Simulation summary

crystal & symmetry & case & theory & result \\
\hline
CsCl-type AgSc(110) surface & - & slab thickness = 12.0 Å & DFT-PBEsol & average nearest-neighbor distance 2.860 Å; film thickness measured between the outermost atomic centers 9.575 Å; shortest nearest-neighbor distance 2.800 Å \\
MoWS$_{2}$Te$_{2}$ & Pm & - & PBE+D3(BJ) & E$_{f}$ -0.56 eV/atom \\